DFT results

Calculations on Ag1 Pd2 Te1 (space group Fm-3m) with r2SCAN+rVV10 yield a bulk modulus of 132 GPa.

Calculations on GdCdZn (space group P63/mmc) with DFT (r2SCAN) yield a net moment of 2.56 μB/atom.

Calculations on Zr3N4 (space group Pnma) with DFT (r2SCAN) yield an energy of formation of -1.74 eV/atom.

With DFT (r2SCAN), we obtain for Al1 Cu1 Rh1 (space group P2/m) a volume of 12.8 Å³/atom.

Calculations on Ca3 Ga2 N4 (space group C2/c) with hybrid DFT (HSE06) yield a calculated least direct gap of 3.18 eV, a density of 4.27 g/cm³ and an energy above competing phases of -38 meV/atom. As measured, it has a density of 4.211 g/cm³ (α, monoclinic, X-ray density).

With DFT (r2SCAN), we obtain for Be1 Te1 (space group P4/nmm) an energy of formation of -0.34 eV/atom.

With DFT-PBE, we obtain for KCr5S8 (space group C2/m) an energy of formation of -0.83 eV/atom.

With r2SCAN+rVV10, we obtain for BaSbO2(OH)3 (space group P1) an energy of formation of -1.74 eV/atom.

With DFT-PBE, we obtain for C1 N1 Na1 O1 (space group Fdd2) a shear modulus of 5.9 GPa and a Young's modulus of 15 GPa.

Calculations on Au1 Cs3 Sn4 (space group Pmmn) with DFT (r2SCAN) yield a volume of 43.9 Å³/atom.

With hybrid DFT (HSE06), we obtain for KTlSeO3 (space group P63) a calculated band gap of 3.26 eV.

Calculations on Ge1 Pt1 Sr1 (space group P63/mmc) with DFT-PBE yield a volume of 24.6 Å³/atom.